Simulation summary

K6Si2O7 [P21/c] / PBE+D3(BJ) (remark: doubtful: it includes the strain energy of another functional's geometry) / ΔHf: -2.26 eV per atom
ordered K2LiAs0.5P0.5 [Amm2, orthorhombic] / DFT-PBE / ΔHf: -0.43 eV per atom
Bi2ScFeO6 [R3, rhombohedral] / WC (remark: doubtful: it includes the strain energy of another functional's geometry) / ΔHf: -1.83 eV per atom
TiTa2Co9 [Cmmm, orthorhombic] / PET-OMat-S (machine-learned potential) / ΔHf: -0.25 eV per atom
Sr2LaRuO6 [R-3, rhombohedral] / MACE-MPA-0 (machine-learned potential) / ΔHf: -2.52 eV per atom
KFeCl4 [P2_1/c, monoclinic] / MACE-MPA-0 (machine-learned potential) / ΔHf: -1.37 eV per atom
HfVS4 [P2/m, monoclinic], isolated sheet, 1L / PBE+D3(BJ) / ΔHf: -1.16 eV per atom
HfTi2GeO8 [Pm, monoclinic] / DFT-PBE / ΔHf: -2.74 eV per atom